Simulation summary

Crystal	Space group	Functional	Remark	Result
PtTiO4	I41md	r2SCAN	signs depend on the cell's orientation	piezoelectric strain tensor component d15 2.8 pC/N; piezoelectric strain tensor component d31 0.2 pC/N; piezoelectric strain tensor component d33 -1.3 pC/N
Mn2GaCrO6	P1	r2SCAN+U and HSE06	signs depend on the cell's orientation	piezoelectric strain tensor component d31 -2.4 pC/N; piezoelectric strain tensor component d32 0.9 pC/N; piezoelectric strain tensor component d33 -1.3 pC/N; piezoelectric strain tensor component d34 6.6 pC/N; piezoelectric strain tensor component d35 -1.3 pC/N; piezoelectric strain tensor component d36 2.8 pC/N